Simulation summary

With r2SCAN, we obtain for HfO6RhSr2 (#225) a mean Bader basin volume (Sr) of 16.4 Å³, a mean Bader basin volume (Rh) of 10.3 Å³, a mean Bader basin volume (Hf) of 9.4 Å³ and a mean Bader basin volume (O) of 12.7 Å³.
Calculations on In4MgNi (#63) with r2SCAN yield a mean Bader basin volume (Mg) of 8.6 Å³, a mean Bader basin volume (Ni) of 19.2 Å³ and a mean Bader basin volume (In) of 25.3 Å³.